When the gas-phase dissociation SnCl2I2 → SnClI2 + Cl is calculated with ωB97M-V//ωB97X-D3(BJ) (remark: not checked against measurements), the dissociation energy at 0 K is 3.45 eV. We ran ωB97M-V//ωB97X-D3(BJ) on NH$_2$OH⁺ → H⁺ + HONH in the gas phase (parent molecule: hydroxylamine) (remark: not checked against measurements) and found that its ΔE of dissociation at 0 K is 7.95 eV.